1. the reaction CH3OH* → CH3* + OH* on Ir(111) precovered with 2.5 Me-amd per nm², 1.61 nm² cell, Me-amd: N,N'-dimethylacetamidinate: rev-vdW-DF2 (remark: this method missed its lab check on clean surfaces' barriers; a lower path, on which other bonds change too, may exist) energy barrier for the surface reaction from the adsorbed initial state 2.06 eV, reverse E$_{a}$ relative to isolated adsorbed products 2.10 eV, E$_{TS}$ − E(gas-phase reactant) 1.36 eV
2. product complex of the gas-phase oxygen transfer Ru(cymene) + N2O → RuO(cymene) + N2, triplet; cymene: p-cymene: ωB97X-D3(BJ) length of the additional Ru-N bond between the two reactants 2.06 Å, Mayer bond order for the additional inter-reactant Ru-N bond 0.43, total Hirshfeld charge of the reactant 1 fragment 0.37 e, net spin population on the first reactant fragment 1.13